Formula  Space group  System  Functional  Remark  Result  measured
orthorhombic Ag$_6$SiSb  Pmm2, no. 25  -  r2SCAN  doubtful: it includes the strain energy of another functional's geometry  heat of formation 0.15 eV per atom  -
tetragonal cadmium fluoride  P4$_2$/mnm, no. 136  (001) biaxial strain, ε = -2.4%  PBE  doubtful  directionally averaged hole effective mass (harmonic mean) 1.496 m_0  -
tetragonal Rb$_5$PH$_2$  P4/mmm, no. 123  -  PET-OMat-S+D3(BJ) (machine-learned potential)  -  lowest optical phonon frequency at Γ (imaginary shown as negative) 28.82 cm⁻¹  -
monoclinic lithium niobate  C2/m, no. 12  -  LDA  -  ΔE (vs. R$\bar{3}$c phase) 44.51 meV per atom  -
delta-SnAu  P6$_3$/mmc, no. 194  -  PBE+D3(BJ)  -  C$_{13}$ 60.72 GPa; C$_{33}$ 157.3 GPa; C$_{44}$ 29.70 GPa; VRH Poisson's ratio 0.380; longitudinal wave velocity of the polycrystalline aggregate 3.170 km s⁻¹; v$_t$ (polycrystal) 1.397 km s⁻¹  Poisson's ratio 0.3 (δ, polycrystal, resonance)
orthorhombic In$_4$Ag$_3$  Amm2, no. 38  -  r2SCAN  -  near-Fermi-level density of states (DOS, window half-width ≈ 0.2 eV) 0.342 states/eV per atom  -
tetragonal NiPtTi$_2$Ge$_2$  P$\bar{4}$m2, no. 115  -  SevenNet-l3i5+D3(BJ) (machine-learned potential)  -  Hill shear modulus 49.40 GPa; Hill Young's modulus E$_H$ 135.2 GPa; C$_{11}$ 231.7 GPa; C$_{12}$ 123.2 GPa; C$_{13}$ 148.3 GPa; C$_{33}$ 235.4 GPa  -
trigonal ordered Sn$_{0.5}$Ge$_{0.5}$S$_{1.75}$Se$_{0.25}$  P3m1, no. 156  at 4 GPa  PBE+D3(BJ)  -  volume per atom 19.4 Å³ per atom  -